Compound & System & Method & Remark & Result \\
\hline
rebonded SB steps on clean Si(001)-(2×1) & reaction SiH2(g) → SiH2* (addition to dangling bonds; the Si atom bridges the two sites) at two neighbouring rebonded atoms at a step's foot (bare Si and bare Si), 4.73 nm² cell & r2SCAN+rVV10 & a structure isn't fully relaxed; the steps were kept buckled, though a level form with spins is lower in some methods & zero-point vibrational contribution to the energy of reaction, with the separated reactants as the zero of energy and the product as the final state 0.17 eV \\
amorphous SiO$_{2}$ with 4.1 OH/nm² & reaction O-H* + (O)2Si(OEt)2* → (O)3Si(OEt)* + EtOH (later ligand exchange; following O-H* + Si(OEt)4 → O-Si(OEt)3* + EtOH and then O-H* + O-Si(OEt)3* → (O)2Si(OEt)2* + EtOH; the grafted Si is bonded to two O of the surface), 1.45 nm² cell & r2SCAN+rVV10 & may be largely strain; one patch of a glass that a learned potential made & zero-point energy correction to the reaction energy to the separated products -0.08 eV \\
fluorinated β-Ga$_{2}$O$_{3}$(010), θ(F) = 11.6 nm⁻² & ligand transfer F* + SiCl4 → Cl* + SiFCl3, which hands Cl to a top Ga atom (originally bonded to 3 F and 2 O), 1.37 nm² cell & r2SCAN+rVV10 & the ligand ends on another atom; the surface is metastable, as it has a lower form & ΔE$_{ZPE}$ for the reaction, from isolated reactants to isolated products 0.01 eV \\
fluorinated m-HfO$_{2}$($\bar{1}$11), F areal density 18.3 × 10¹⁴ cm⁻² & etch step *HfF5 + *O + HF(g) + HF(g) → *HfF5-F + *O-H + HF(g) (HF splitting its H-F bond over HfF5 and O, with a second HF as the proton's relay), 1.31 nm² cell & r2SCAN+rVV10 & other bonds change too; the product isn't quite the equation's; the surface is metastable, as it has a lower form & ΔE$_{ZPE}$ for the reaction, from isolated reactants to isolated products 0.12 eV \\
clean Al-adatom AlN(000$\bar{1}$)-(2×2) surface & reaction In(CH3)3(g) → In(CH3)2* + CH3* (dissociative adsorption; In(CH3)2 goes to the N rest atom and CH3 to the Al adatom) at an adatom and the nearest rest atom (bare Al and bare N), 1.00 nm² cell & r2SCAN+rVV10 & other bonds change too & zero-point vibrational contribution to the energy of reaction, with the separated reactants as the zero of energy and the product as the final state 0.01 eV \\
otherwise clean pseudomorphic Si$_{0.5}$Ge$_{0.5}$(001)-2×1 on Si (−2.0% in-plane strain) & reaction PH2* → PH* + H* (decomposition of an adsorbed fragment; the group's H moves to a surface Si atom that is two bonds from its site, and its P atom bonds to a surface Ge atom that is two bonds from its site) at the two atoms of one dimer (Si-PH2 and Si-H), 2.36 nm² cell & r2SCAN+rVV10 & a state with two lone dangling bonds may have a lower, spin-polarized form; one random arrangement of the alloy; the reference surface relaxed to a lower form & zero-point vibrational energy (ZPVE) correction to the reaction energy 0.00 eV \\
Zn$_{2}$SiO$_{4}$ in the amorphous state & reaction Si-O + HF → Si-F + H-O of one molecule with one Si-O bond, at one 1.63 Å bond picked as typical, with the attacked Si bonded to 4 O, and the leaving O to 1 Si and 2 Zn at angles of 122° and 129° to the bond & r2SCAN+rVV10 & a learned potential made the glass; other bonds change too & ΔE$_{ZPE}$ for the reaction (starting from the free gas and the empty glass) 0.13 eV \\
amorphous Si$_{3}$N$_{4}$ slab bearing 4.3 NH$_{2}$ and 4.3 NH per square nanometer of surface & etch step (*N)3Si(NH2) + HF(g) → (*N)3SiF + NH3(g) (HF replacing NH2), at the Si that starts bonded to N at 1.72, N at 1.75, N at 1.77 and N at 1.77 Å, whose 1.72 Å bond breaks, 1.16 nm² cell & r2SCAN+rVV10 & its edge-sharing tetrahedra may be unusually reactive; one patch of a glass that a learned potential made; one site of one small amorphous model; the surface is metastable, as it has a lower form & ZPE(separated products) − ZPE(separated reactants) 0.04 eV \\
bare Ta(110) & etch step Cl2(g) → 2 Cl (each on 3 Ta) (Cl2 breaking its Cl-Cl bond), 1.23 nm² cell & r2SCAN+rVV10 & - & difference in zero-point vibrational energy between the product and the separated reactants 0.04 eV \\
P-doped amorphous SiO2 (PSG) with eight Si atoms for every P atom (simulation cell Si$_{32}$P$_{4}$O$_{74}$) & reaction P-O + H2O → P-OH + H-O of one molecule with one P-O bond, at one 1.54 Å bond picked as typical, with the attacked P bonded to 4 O, and the leaving O to 1 P and 1 Si at an angle of 157° to the bond & r2SCAN+rVV10 & the glass is a bond-switching model & ΔE$_{ZPE}$ for the reaction (starting from the free gas and the empty glass) 0.12 eV \\
Cl-covered Mo(110) (0.9 Cl atoms per nm² on the terrace) & etch step *MoCl4 + *Cl → MoCl5(g) (the Mo is an adatom, and takes Cl from the terrace), 1.12 nm² cell & r2SCAN+rVV10 & the open-shell product is less sure & zero-point correction to the reaction energy to the separated products -0.02 eV \\
hydrogen-terminated Ge(111) surface & reaction SiH2(g) + H* → SiH3* (insertion in a surface bond) at a surface Ge atom, 1.25 nm² cell & r2SCAN+rVV10 & a structure isn't fully relaxed & zero-point vibrational contribution to the energy of reaction, with the separated reactants as the zero of energy and the product as the final state 0.16 eV \\